Task: estimate the G0W0@ωB97X-D3(BJ)//ωB97X-D3(BJ) result for gaseous Mo(NtBu)(NH2) (name: amido(tert-butylimido)molybdenum) (remark: not checked against measurements).
Answer: IE of occupied level 19, numbered from the top with degenerate levels merged 15.9 eV, IE of occupied level 20, numbered from the top with degenerate levels merged 17.5 eV, IE of occupied level 21, numbered from the top with degenerate levels merged 22.2 eV, IE of occupied level 22, numbered from the top with degenerate levels merged 22.6 eV, IE of occupied level 23, numbered from the top with degenerate levels merged 25.5 eV and IE of occupied level 24, numbered from the top with degenerate levels merged 26.5 eV

Q: What does harmonic transition-state theory on RPBE//rev-vdW-DF2 give for *CH3CHNH → *CH3CNH + *H over Pt(111)?
A: The log10 of the forward rate constant in s⁻¹ at 200 °C is 9.2, the log10 of the forward rate constant in s⁻¹ at 300 °C is 10.1, the log10 of the forward rate constant in s⁻¹ at 400 °C is 10.7, the 300 °C reverse rate constant per site at unit coverages, log10(k/s⁻¹) is 3.4 and the reactive sticking coefficient at 300 °C (log10) is -6.0.

Task: estimate the harmonic transition-state theory on RPBE//rev-vdW-DF2 result for the splitting of surface-bound IrF6 into surface-bound IrF5 and F on the Al/Ir-terminated (110) face of IrAl already carrying 3.9 adsorbed aluminum atoms per square nanometer (A = 1.02 nm²) (remark: only an estimate, as no saddle converged; may be too fast, as any rise to the separated fragments isn't counted).
Answer: reactive sticking coefficient at 300 °C (log10) 0.0

Q: What does harmonic transition-state theory on optB88-vdW//rev-vdW-DF2 give for the reaction Cu(hfac)(cod)* → Cu(CF3C(O)CC(CF3)O)(cod)* + H* on Al-terminated θ-CuAl2(001) precovered with 3.8 CH3 per nm² (1.83 nm² cell, cod: 1,5-cyclooctadiene, hfac: hexafluoroacetylacetonate) (remark: the same calculation in rev-vdW-DF2 missed its lab check on clean surfaces' barriers; the surface itself rearranges; a bond is so stretched that an adsorbate may be little more than its pieces; an adsorbed state may be short-lived; it may split as it lands; the search may have missed a lower arrangement of the layer; may be too fast, as any rise to the separated fragments isn't counted)?
A: The log10 of the forward rate constant in s⁻¹ at 200 °C is -12.3, the log10 of the forward rate constant in s⁻¹ at 300 °C is -7.7 and the log10 of the forward rate constant in s⁻¹ at 400 °C is -4.5.

Task: estimate the transition-state theory on r²SCAN+rVV10 result for a single Zr adatom at a close-packed step of W(110) (remark: this method missed its lab check on barriers; the slab's magnetism may be an artefact).
Answer: rate constant k(25 °C) per path for terrace hops 20000 s⁻¹, rate constant k(100 °C) per path for terrace hops 790000 s⁻¹, rate constant k(250 °C) per path for terrace hops 5.3e+07 s⁻¹ and rate constant k(400 °C) per path for terrace hops 5.5e+08 s⁻¹

Q: What does r²SCAN+rVV10 give for the etch step *GaF + *NH + HF(g) + H2O(g) → *GaF-F + *NH-H + H2O(g) (HF splitting its H-F bond over GaF and NH, with H2O as the proton's relay) on (10-10) face of GaN with one F adsorbed on each topmost Ga site and one H on each topmost N site (in-plane cell area of 0.99 nm²) (remark: the saddle covers only a later part of the step)?
A: The Ga-F distance at the transition state (a bond that the reaction forms) is 1.94 Å, the O-H distance at the transition state (a bond that the reaction forms) is 0.97 Å, the N-H distance at the transition state (a bond that the reaction forms) is 1.23 Å, the scissile F–H bond length in the transition structure is 2.36 Å, the scissile O–H bond length in the transition structure is 1.34 Å and the TS imag. freq. (lower limit) is 580 cm^-1.

Q: What does harmonic transition-state theory on RPBE//rev-vdW-DF2 give for the reaction Mo(CH2CHCH2)Cp(CO)2* → Mo(CH2CCH2)Cp(CO)2* + H* on Mo(321) precovered with 1.8 CH2CHCH2 per nm² (A = 1.67 nm²) (remark: the layer rearranges into a higher form than its reference, and a lower one may exist; the search may have missed a lower arrangement of the layer; may be too fast, as any rise to the separated fragments isn't counted)?
A: The log10 of the reactive uptake coefficient at 300 °C, excluding site blocking by the layer is -2.6.

Task: estimate the ωB97M-V/C-PCM//B3LYP-D4 result for the Si–Si bond-breaking reaction between OH⁻ and Si(OH)3-Si(SiH3)2GeH3, a cluster model for SiGe, in water (associative pathway, 3 additional explicit waters, etchant concentration 1 mol/L) (remark: this method missed its lab check).
Answer: Gibbs free energy of association of the separated reactants into the reactant complex at 25 °C -21.0 kJ mol⁻¹, Gibbs energy of activation for TS1 measured from the separated reactants (Si-O formation and H transfer, 25 °C) 30.2 kJ mol⁻¹, ΔG of the first intermediate (adduct) vs. separated reactants at 25 °C 7.8 kJ mol⁻¹, relative Gibbs energy ΔG of INT2 (bond cleaved, incoming group bound to the central atom, 25 °C, separated reactants as zero) -69.2 kJ mol⁻¹, ΔG‡ for H transfer via TS3 measured from the separated reactants at 25 °C -38.4 kJ mol⁻¹ and G(product complex) − G(separated reactants) at 25 °C -101.0 kJ mol⁻¹

Q: What does HSE06 on r²SCAN geometries give for an O atom (bonded to 2 In and 1 Zn; to 3 In and 1 Zn without the defect; 2.91 Å from the defect) at interstitial H (charge +1; as a hydroxyl; nearest metals Zn at 2.5 Å, Zn at 2.5 Å, Zn at 2.7 Å, Zn at 2.7 Å and In at 2.8 Å) in a-In-Zn-O (cation ratio In:Zn = 1:2) (remark: such values missed their lab check; a learned potential made the glass)?
A: The C_Q (e²qQ/h) of ¹⁷O is -2.10 MHz.

Q: What does PBEsol on r²SCAN geometries give for an extra Nb atom in amorphous Ti38B25N37 (relaxed from the largest voids, mean over sites) (remark: the same calculation in r2SCAN missed its lab check; a learned potential made the glass; the glass settled further at some sites; single hops understate the barrier to diffusion)?
A: The smallest single-jump activation barrier is 2.24 eV and the solution energy at the transition state of the lowest-barrier hop (bulk Nb reference) is 1.32 eV.

Task: estimate the r2SCAN result for the point defect Be_i in TaN (space group P-62m).
Answer: Bader charge on Be 1.01 e, atomic magnetic moment of beryllium 0 μ_B, defect relaxation volume 8.6 Å3 and minimum Be-N distance 1.60 Å

Task: estimate the PBEsol result for BeTe (space group F-43m) ([110] tensile deformation with full transverse and shear relaxation).
Answer: tensile stress (true) at 15% extension 10.0 GPa, tensile stress (true) at 17.5% extension 10.8 GPa, tensile stress (true) at 20% extension 11.4 GPa, tensile stress (true) at 22.5% extension 11.8 GPa, tensile stress (true) at 25% extension 12.0 GPa and tensile stress (true) at 27.5% extension 12.1 GPa

Task: estimate the ωB97M-V//r²SCAN+rVV10 result for the reaction In* + 3 F* + 2 Si(CH3)3(OCH3)(g) → In vacancy + InF(OCH3)2(g) + 2 SiF(CH3)3(g) at a top In atom (originally bonded to 3 O and 3 F) on fluorinated bixbyite In2O3(111), with 3.4 F per nm² (1.78 nm² cell) (remark: r2SCAN+rVV10 missed its lab check on which materials etch).
Answer: overall ΔE per removed atom 6.29 eV

Q: What does HSE06 on r²SCAN geometries give for an O atom (bonded to 1 In and 3 Ga; 3.46 Å from the defect) at an O vacancy (charge +2; the missing O was bonded to 1 In and 2 Ga; nearest metals Ga at 2.6 Å, In at 2.6 Å, Ga at 2.8 Å, Ga at 3.0 Å and Ga at 3.2 Å) in amorphous oxide with a metal composition of In:Ga:Zn = 1:4:1 (remark: such values missed their lab check; a learned potential made the glass; the sign means little, as η is near 1)?
A: The C_Q (e²qQ/h) of ¹⁷O is 3.49 MHz.

Task: estimate the RPBE on r²SCAN geometries result for Cd diffusion via vacancies in Ti5Si3 (space group P63/mcm) (substituting for Ti, as a complex with a vacant Ti site) (remark: the same calculation in r2SCAN missed its lab check; an upper bound).
Answer: extrinsic diffusion activation energy (fixed vacancy concentration) 2.29 eV

Task: estimate the r2SCAN result for a Ga atom (bonded to 4 O at 1.83 to 1.89 Å) (the highest in coupling of 3 such) in a-Ga-Zn-O (cation ratio Ga:Zn = 1:1) (pristine structure from quench run 7) (remark: such values missed their lab check; a learned potential made the glass).
Answer: ⁷¹Ga quadrupole coupling constant (C_Q) 31.3 MHz and EFG asymmetry parameter η 0.30

Q: What does r²SCAN on HSE06 geometries give for B on Mg's site next to a vacancy of Mg in MgO (space group Fm-3m) (charge 0, spin 1/2, about Cs symmetry, nucleus: O with 5 Mg at 2.13 to 2.23 Å, with the most spin) (remark: HSE06, which gave the structure, may spread the hole too far; in a test radical the isotropic part was over 25% off the all-electron value)?
A: The Fermi contact hyperfine coupling a_iso of ¹⁷O is -69.8 MHz and the ¹⁷O dipolar hyperfine coupling T (A∥ = a_iso + 2T) is -85.9 MHz.

Task: estimate the LAK on r²SCAN+rVV10 geometries result for 2H-stacked MoSe2 (P63/mmc) in which bromine substitutes for 2.08% of the selenium atoms (impurity density 6.7×10²⁰ cm⁻³) (layered bulk, neutral dopants in a periodic supercell, undoped r2SCAN+rVV10 lattice parameters, without SOC) (remark: not checked against measurements).
Answer: change in energy on doping of the lowest level arising from the conduction band edge splitting -0.124 eV, unfolded spectral weight of the lowest component of the split conduction band minimum 44 %, ΔE of the second-lowest split CBM level (doped minus undoped) -0.014 eV and spectral weight of the second-lowest sublevel of the split CBM 44 %

Task: estimate the rev-vdW-DF2 result for the elementary step Rh(CH2CHCH2)(CO)2* + * → Rh(CH2CHCH2)(CO)* + CO* on Rh(100) (remark: this method missed its lab check; it probably has a faster way to split).
Answer: forward activation barrier from the adsorbed reactant 0.15 eV and apparent activation energy relative to the gas-phase reactant -3.58 eV

Task: estimate the LAK on r²SCAN geometries result for an In atom (bonded to 5 O; 3.56 Å from the defect) at interstitial H (charge +1; as a hydroxyl; nearest metals In at 2.4 Å, In at 2.6 Å, In at 2.6 Å, In at 2.8 Å and In at 2.9 Å) in a-In-Ga-O (cation ratio In:Ga = 3:1) (remark: such values missed their lab check, which had only other elements; a learned potential made the glass).
Answer: quadrupole coupling constant C_Q of ¹¹⁵In -254 MHz

Task: estimate the DD-RSH-CAM result for the point defect Mo_i in ZrSiO4 (space group I41/amd) (remark: a lower state may be missing; this method missed its lab check).
Answer: highest thermodynamically stable charge state 6 e and q_min (lowest stable charge state) -2 e

Task: estimate the r²SCAN+rVV10 result for polar orthorhombic HfO2 (space group 29) with cation-site Sc at 6.25% and compensating O vacancies on 1.56% of the O sublattice (coherent with the (111) plane of the polar phase at -1% biaxial strain, in its own most stable orientation, one SQS supercell (Hf30Sc2O63)).
Answer: V/N_cation 32.78 Å3 and half the trace of the in-plane stress tensor (tensile positive) -3.9 GPa

Q: What does r²SCAN ΔSCF on r²SCAN+rVV10 geometries give for an N atom (bonded to H and 2 C, and to Ir of the surface) of intact adsorbed HNEtMe on pristine Ir(111) (surface coverage 0.98 nm⁻²) (remark: its lab check passed, but had no case like this)?
A: The N 1s core-level binding energy relative to EF (calibrated against one experimental peak) is 399.73 eV.

Task: estimate the rev-vdW-DF2//r²SCAN+rVV10 result for initially clean rutile GeO2(110) with 0.9 O atoms per nm² each replaced by 2 F atoms (cell area 1.07 nm²) (remark: sensitive to the slab's thickness).
Answer: shift of the vacuum level from the unmodified surface, relative to the potential deep in the slab 0.23 eV